Simulation summary

Crystal & Symmetry & Case & Method & Remark & Result \\
\hline
Ge$_3$Sc$_5$ & No. 193 & r²SCAN geometry & LAK + Boltzmann transport with a constant mean free path & the same calculation in r2SCAN missed its lab check & ordinary weak-field Hall coefficient at 295 K (negative if electron-like) (field along a) -4.37 ×10⁻¹⁰ m³/C; ordinary weak-field Hall coefficient at 295 K (negative if electron-like) (field along c) -11.1 ×10⁻¹⁰ m³/C; ordinary weak-field Hall coefficient at 295 K (negative if electron-like) (averaged over directions) -6.61 ×10⁻¹⁰ m³/C \\
Sr2Bi3 & Pnna & r2SCAN structure, axes c < b < a & LAK + Boltzmann transport with a constant relaxation time & the same calculation in r2SCAN missed its lab check on Hall coefficients for a constant mean free path; without dispersion, so weakly bound layers or chains may lie too far apart; so anisotropic that a polycrystal's value can lie far from the mean & ordinary weak-field Hall coefficient at 295 K (negative if electron-like) (field along a) 3.27 ×10⁻¹⁰ m³/C; ordinary weak-field Hall coefficient at 295 K (negative if electron-like) (field along b) -14.2 ×10⁻¹⁰ m³/C; ordinary weak-field Hall coefficient at 295 K (negative if electron-like) (field along c) -12.2 ×10⁻¹⁰ m³/C; ordinary weak-field Hall coefficient at 295 K (negative if electron-like) (averaged over directions) -7.71 ×10⁻¹⁰ m³/C \\
BaIn2 & Imma & r2SCAN structure, axes a < b < c & HSE06 + Boltzmann transport with a constant mean free path & the same calculation in r2SCAN missed its lab check & ordinary weak-field Hall coefficient at 295 K (negative if electron-like) (field along a) 8.26 ×10⁻¹⁰ m³/C; ordinary weak-field Hall coefficient at 295 K (negative if electron-like) (field along b) 17.2 ×10⁻¹⁰ m³/C; ordinary weak-field Hall coefficient at 295 K (negative if electron-like) (field along c) 2.39 ×10⁻¹⁰ m³/C; ordinary weak-field Hall coefficient at 295 K (negative if electron-like) (averaged over directions) 9.28 ×10⁻¹⁰ m³/C \\
BaIr$_2$Si$_2$ & No. 14 & relaxed using the r2SCAN functional, b the shortest axis and a the longest & r2SCAN+SOC + Boltzmann transport with a constant mean free path & the same calculation in r2SCAN missed its lab check; so anisotropic that a polycrystal's value can lie far from the mean & ordinary weak-field Hall coefficient at 295 K (negative if electron-like) (averaged over directions) 4.14 ×10⁻¹⁰ m³/C \\
CGaNb$_2$ MAX phase & No. 194 & r²SCAN geometry & LAK + Boltzmann transport with a constant relaxation time & the same calculation in r2SCAN missed its lab check on Hall coefficients for a constant mean free path; a component's sign depends on the scattering that is assumed; so anisotropic that a polycrystal's value can lie far from the mean & ordinary weak-field Hall coefficient at 295 K (negative if electron-like) (field along a) -3.84 ×10⁻¹⁰ m³/C; ordinary weak-field Hall coefficient at 295 K (negative if electron-like) (field along c) -0.070 ×10⁻¹⁰ m³/C; ordinary weak-field Hall coefficient at 295 K (negative if electron-like) (averaged over directions) -2.59 ×10⁻¹⁰ m³/C \\
SrPtSi & P213 & r2SCAN structure & PBEsol + Boltzmann transport with a constant mean free path & the same calculation in r2SCAN missed its lab check & ordinary weak-field Hall coefficient at 295 K (negative if electron-like) 11.0 ×10⁻¹⁰ m³/C \\
PtPb3Bi & P42/mnm & r2SCAN structure & LAK + Boltzmann transport with a constant relaxation time & the same calculation in r2SCAN missed its lab check on Hall coefficients for a constant mean free path; without dispersion, so weakly bound layers or chains may lie too far apart; the mean Hall coefficient's sign depends on the scattering that is assumed & ordinary weak-field Hall coefficient at 295 K (negative if electron-like) (field along a) -1.37 ×10⁻¹⁰ m³/C; ordinary weak-field Hall coefficient at 295 K (negative if electron-like) (field along c) -2.17 ×10⁻¹⁰ m³/C; ordinary weak-field Hall coefficient at 295 K (negative if electron-like) (averaged over directions) -1.64 ×10⁻¹⁰ m³/C \\
AuInLu & No. 189 & r²SCAN geometry & r2SCAN+SOC + Boltzmann transport with a constant relaxation time & the same calculation in r2SCAN missed its lab check on Hall coefficients for a constant mean free path; so anisotropic that a polycrystal's value can lie far from the mean & ordinary weak-field Hall coefficient at 295 K (negative if electron-like) (field along a) 1.50 ×10⁻¹⁰ m³/C; ordinary weak-field Hall coefficient at 295 K (negative if electron-like) (field along c) 52.1 ×10⁻¹⁰ m³/C; ordinary weak-field Hall coefficient at 295 K (negative if electron-like) (averaged over directions) 18.4 ×10⁻¹⁰ m³/C \\